## tetragonal AgHg2InS4 (I-42m), neutral O interstitial (O_i), 32-atom cell, from the pure elements
r2SCAN+D3(BJ) results
remark: doubtful: it includes the strain energy of another functional's geometry
energy of formation: -0.35 eV